Simulation summary

DFT (r2SCAN) run on Zr5InS8 (C2/m) finished: unscreened Drude ħω_p = 1.90 eV, lowest of the three principal unscreened plasma energies = 1.23 eV, lowest plasmon energy ħω_pl = 19.32 eV, opaque-surface solar absorptance α_sol = 61 %, visible light transmittance of a 10 nm film = 67 %, energy width ΔE of the hyperbolic window = 0.00 eV
DFT (r2SCAN) run on AuFeNb2 (P4/mmm) finished: unscreened Drude ħω_p = 4.51 eV, lowest plasmon energy ħω_pl = 12.75 eV, plasmonic figure of merit −ε′/ε″ at 633 nm = 0.22, opaque-surface solar absorptance α_sol = 34 %, visible light transmittance of a 10 nm film = 20 %, average interband dielectric loss factor ε″ over the 800–2500 nm band = 63
DFT (r2SCAN) run on In2Au2Y (Pmmn) finished: unscreened Drude ħω_p = 4.36 eV, lowest of the three principal unscreened plasma energies = 2.35 eV, lowest plasmon energy ħω_pl = 11.61 eV, plasmonic figure of merit −ε′/ε″ at 633 nm = 0.25, opaque-surface solar absorptance α_sol = 36 %, visible light transmittance of a 10 nm film = 20 %
DFT (r2SCAN) run on RhRu2Y3 (Cmmm) finished: unscreened Drude ħω_p = 5.81 eV, lowest of the three principal unscreened plasma energies = 5.65 eV, lowest plasmon energy ħω_pl = 11.52 eV, plasmonic figure of merit −ε′/ε″ at 633 nm = 0.18, opaque-surface solar absorptance α_sol = 41 %, visible light transmittance of a 10 nm film = 39 %